formula, space group, case, theory, remark, result
TiAsI, P3m1, "sheet, 1 layer", HSEsol, doubtful, valence band maximum below the vacuum level 6.13 eV
NiAs-type PtSb, P63/mmc, "(11-20) surface, 6.3 Å film", GGA-PBE, -, mean NN distance 2.688 Å; extent of the slab's atomic coordinates along the surface normal 4.262 Å; shortest interatomic distance 2.646 Å
orthorhombic La₃NbO₇, Cmcm, -, GGA-PBEsol, doubtful, effective mass of electrons 1.44 m0
orthorhombic WMo(0 1 0) surface, Cmmm, 11.1 Å thick layer, LDA, -, density of states N(E) averaged over approximately E_F ± 0.2 eV 0.738 states/eV per atom